DFT results

* (11-20)-oriented Th2RuAl3 surface in P6_3/mmc: DFT (r2SCAN) vacuum work function 3.62 eV
* (1 0 0)-oriented Cu2SeCl surface in I-42d: r2SCAN+rVV10 vacuum work function 5.90 eV
* (1 0 0)-oriented ScZr2In surface in I4/mmm: r2SCAN+rVV10 vacuum work function 3.72 eV
* Pr2Ir3Al in P63/mmc, (0001) surface: DFT (PBEsol) vacuum work function 2.72 eV
* Ti3MoIr2 in P-3m1, (01-11) surface: DFT (r2SCAN) vacuum work function 3.78 eV
* CsCl-type TmCd in Pm-3m, (211) surface: DFT (r2SCAN) vacuum work function 3.49 eV
* Mg2Ni3P in R-3m, (02-21) surface, no spin: r2SCAN+rVV10 vacuum work function 4.35 eV
* HoRhSn in P-62m, (30-32) surface: DFT (r2SCAN) vacuum work function 3.93 eV
* TiNb4C4 in I4/m, (001) surface: DFT (r2SCAN) vacuum work function 3.73 eV
* (0001)-oriented α-elemental terbium surface: r2SCAN+D4 vacuum work function 3.29 eV; vs experiment: Tb (P63/mmc): work function = 3 eV (photoemission)
* (2 0 -1)-oriented Ta2CoSi2 surface in C2/m: DFT (r2SCAN) vacuum work function 4.38 eV
* (0 1 0)-oriented Sc3Ni2Si3 surface in Cmcm, spin polarisation off: r2SCAN+rVV10 vacuum work function 3.38 eV
* (1 1 0)-oriented SrZr3N4 surface in Pm-3m: r2SCAN+rVV10 vacuum work function 1.97 eV
* (1 1 1)-oriented Zr4PdGa surface in P4/mcc: DFT (r2SCAN) vacuum work function 3.78 eV
* GdZn3 in Pnma, (021) surface: DFT (r2SCAN) vacuum work function 4.29 eV
* Zr2Be2Pb in P4/mbm, (210) surface: DFT (r2SCAN) vacuum work function 4.41 eV